Task: estimate the LAK on r2SCAN geometries result for an O atom (neighbours Ga at 1.89 Å (which has 4 O), In at 2.22 Å (5 O), In at 2.22 Å (6 O), In at 2.27 Å (5 O); 2.71 Å from the defect) at an O vacancy (charge +1; the missing O was bonded to 2 In and 2 Zn; nearest metals Zn at 1.8 Å, In at 2.0 Å, Zn at 2.1 Å, In at 2.4 Å and Ga at 3.4 Å) in amorphous InGaZnO4 (cooled at 270 K/ps) (remark: not checked against measurements; a learned potential made the glass; it may ionize in a larger cell; this form is never the stable one in HSE06).
Answer: ¹⁷O isotropic hyperfine coupling constant -61.4 MHz, oxygen-17 principal hyperfine parameter A of smallest magnitude -54.3 MHz, ¹⁷O HFC tensor principal value of intermediate magnitude -54.5 MHz and ¹⁷O HFC tensor principal value of greatest magnitude -75.3 MHz